Within r²SCAN, an O atom (bonded to 2 In, 1 Ga and 1 Zn; 3.90 Å from the defect) at an O vacancy (charge +2; the missing O was bonded to 2 In and 1 Ga; nearest metals Ga at 2.1 Å, In at 2.4 Å, In at 2.8 Å, Ga at 3.5 Å and In at 3.8 Å) in amorphous InGaZnO4 (cooled at 270 K/ps) (remark: not checked against measurements; a learned potential made the glass; includes a lasting rearrangement of the glass; without the cell's charged background, about 0.2 eV higher per unit of positive charge; with the core hole its sign may differ) is found to have an initial-state O 1s core-level binding energy shift relative to the O average in the defect-free film of 0.08 eV and an initial-state ΔBE(O 1s) vs. the same atom without the defect of 0.41 eV.